Calculated properties

PH3 adsorbed on Si(111), with one F on each top Si atom, coverage 0.87 per nm², intact; r2SCAN+rVV10 (remark: an idealized termination); shortest nonbonded distance from adsorbate P to surface F: 2.81 Å; largest change in P-H bond length on adsorption: -0.006 Å